* H$_2$Al$_2$TeSeO$_{10}$ in C2, #5: GGA-PBEsol mean electron effective mass 0.54 m_e
* CsMnInCl$_6$ in P312, #149: vdW-DF2 mean electron effective mass 1.14 m_e
* K$_2$TlPO$_4$ in Imm2, #44: SCAN+rVV10 (remark: doubtful) mean electron effective mass 0.99 m_e
* CdAt$_2$ in R-3m, #166, ultrathin sheet, 1L: MGGAC mean electron effective mass 0.43 m_e
* CaMgTe$_2$O$_8$ in P-3m1, #164: r²SCAN mean electron effective mass 0.44 m_e
* CaZnO$_2$ in Pnma, #62: r²SCAN+D3(BJ)-ATM mean electron effective mass 0.36 m_e
* Ag$_2$TeCl$_6$ in R-3, #148: rev-vdW-DF2 mean electron effective mass 1.20 m_e
* BeCd$_3$TeSe$_3$ in R3m, #160: r²SCAN-L mean electron effective mass 0.13 m_e
* V2MnBr6 in C2/m: r²SCAN+rVV10 (remark: not the ground state; doubtful) mean electron effective mass 1.60 m_e
* ordered In$_{0.5}$Ga$_{0.5}$Se in Pmm2, #25: r²SCAN+D3(BJ) mean electron effective mass 0.13 m_e
* GaB$_4$As$_5$ in Imm2, #44: PBEsol+D3(BJ) (remark: doubtful) mean electron effective mass 0.29 m_e
* Sr$_3$Ca$_3$HfO$_8$ in C2/m, #12: r²SCAN mean electron effective mass 0.68 m_e
* ordered Mg$_{0.4}$Cd$_{0.4}$Zn$_{0.2}$S$_{0.6}$Se$_{0.4}$ in Cm, #8: DFT-LDA mean electron effective mass 0.14 m_e
* CoIrSb$_2$P$_2$ in Pc, #7: AK13 mean electron effective mass 0.48 m_e
* Cd4HgSTe4 in R3m: HISS mean electron effective mass 0.10 m_e
* gamma-H4NBr in P4/nmm: r²SCAN+D3(BJ) mean electron effective mass 0.34 m_e